First-principles data

Task: estimate the r2SCAN result for TiCuAg2Se4 (space group I-4).
Answer: volume per atom 24.4 Å³/atom

Q: What does revTPSS give for Pb3Ga3Au4 (space group P3m1)?
A: The density of states within about 0.2 eV of the Fermi energy is 0.348 states/eV per atom.

Q: What does r2SCAN give for GaIn2PAs2 (space group Imm2)?
A: The volume per atom is 25.5 Å³/atom.

Task: estimate the PET-OMat-S+D3(BJ) (machine-learned potential) result for Bi2Sb2STe5 (space group R3m) (+2% axial strain along [11-20] at fixed cross-section).
Answer: ΔE vs. the undeformed cell 2.426 meV/atom and stress along the uniaxial loading direction (positive for tension) 1.222 GPa